First-principles data

HgCd3Te4 (P-43m) by r²SCAN -> powder d_eff 118 pm/V, largest nonlinear optical coefficient d with fundamental and second harmonic polarised in the same direction 161 pm/V, refraction index 2.961, Miller coefficient 0.251 pm/V
GeSi7O16 (P3121) by r²SCAN -> powder d_eff 0.33 pm/V, largest nonlinear optical coefficient d with fundamental and second harmonic polarised in the same direction 0.48 pm/V, Miller coefficient 0.109 pm/V